DFT results

When the recoil ejection of H from the surface of pristine Si(100) in the p(2×2) buckled-dimer reconstruction after an uptake of 5.1 HBr nm⁻² (single trajectory, H bonded to 1 surface Si atom and 1.07 Å lower than the highest atom, given 3.932 eV of kinetic energy along the outward normal, 1.18 nm² supercell, T = 0 K) is calculated with r²SCAN molecular dynamics, the upward displacement of the H atom at 84.98 fs is 3.52 Å and the upward displacement of the H atom at 96.96 fs is 4.01 Å.
We ran r²SCAN+rVV10 on the reaction OH(surface) + 1/2 Br2(g) → Br(surface) + 1/2 O2(g) + 1/2 H2(g) on AlN(10-10), with one OH on each top Al and one H on each top N, after replacing 6.5 OH per nm² by Br (0.93 nm² cell) (remark: not checked against measurements; the starting surface has a lower form) and found that its avg. reaction energy, zero to current coverage is 2.11 eV.
When an O atom (in C3H9O4Si; bonded to O and Si; accepting an H bond from O) of the adsorbed product of the step O-SiHMe(OEt)* + O3 → O-SiMe(OEt)(OOOH)* (earlier: SiHMe(OEt)2 binds at O-H and loses OEt as EtOH) on hydroxylated α-cristobalite SiO2(101) (single silanols, 4.9 OH/nm²) (surface coverage 0.61 nm⁻²) is calculated with r²SCAN on r²SCAN+rVV10 geometries (remark: the product may have lower forms; less sure, as electrons probably drifted into a level that the hole pulls down), the Q_Bader of O (final state, incl. core-hole charge) is -0.51 e and the extra electrons in the adsorbate's Bader volumes with the core hole relative to the ground state (overestimate of charge transfer) is 0.13.
When a free-standing (110)-cut membrane of rutile-structured SnO2 (P42/mnm) comprising 6 cationic layers (1 Ge_Sn in a bare 2×1 cell of 43 Å², dopants in the first cation layer) is calculated with one-shot HSE06 on r²SCAN+rVV10 orbitals and geometries (remark: not checked against measurements), the solution energy (taking up rutile GeO2 and giving off rutile SnO2) is 0.475 eV per Ge.